Calculated properties

compound & symmetry & case & functional & remark & theoretical bandgap of the fault-free crystal [eV] \\
\hline
ZnS (zinc sulfide) & F-43m, cubic & extrinsic stacking fault (ESF) on (111), image separation of 50 Å & TASK on r2SCAN geometries & not checked against measurements & 3.892 \\
GaAs (gallium arsenide) & F-43m, cubic & coherent twin boundary with (111) as the twin plane, rotational twin, under 2% in-plane biaxial compression, one boundary per 36 Å & HSE06 on r2SCAN geometries & not checked against measurements & 1.505 \\
SiC (silicon carbide) & F-43m, cubic & intrinsic stacking fault (ISF) on (111), 3% compressive strain normal to the plane, including the work done against the constant normal stress, periodic repeat of 49 Å & HSE06 on r2SCAN geometries & not checked against measurements & 1.979 \\
AlN (aluminum nitride) & P63mc, hexagonal & growth-type intrinsic stacking fault (I1) on (0001), εxx = εyy = +2% with x and y in the plane, one per 52 Å in a periodic cell & r2SCAN & not checked against measurements & 4.481 \\
C (carbon) & Fd-3m, cubic & intrinsic stacking fault (ISF) on (111), ε∥ = −2% (biaxial, in-plane, tension positive), repeat distance 47 Å & HSE06 on r2SCAN geometries & not checked against measurements & 5.346 \\
CdS & P63mc & I2 stacking fault on (0001), repeated every 47 Å & r2SCAN & not checked against measurements & 1.640 \\
InN (indium nitride) & P63mc, hexagonal & I3 (T2) fault on the (0001) plane, image separation of 52 Å & TASK on r2SCAN geometries & not checked against measurements & 0.597 \\
ZnSe (zinc selenide) & F-43m, cubic & APB on (110), after lateral rigid-body translation from the ideal structure, 2% in-plane biaxial tensile strain, fault spacing 30 Å & r2SCAN & not checked against measurements & 1.629 \\
InAs (indium arsenide) & F-43m, cubic & intrinsic stacking fault (ISF) on (111), ε∥ = −2% (biaxial, in-plane, tension positive), repeat distance 50 Å & TASK on r2SCAN geometries & not checked against measurements & 0.743 \\
BeO (beryllium oxide) & P63mc, hexagonal & IDB* configuration of the (10-10) inversion domain boundary, image separation of 30 Å & TASK on r2SCAN geometries & not checked against measurements & 9.925 \\
InP (indium phosphide) & F-43m, cubic & extrinsic stacking fault (ESF) on (111), image separation of 55 Å & TASK on r2SCAN geometries & not checked against measurements & 1.811 \\
BAs (boron arsenide) & F-43m, cubic & (111) nanotwin three interplanar spacings thick, interface pair recurring every 50 Å & TASK on r2SCAN geometries & not checked against measurements & 1.590 \\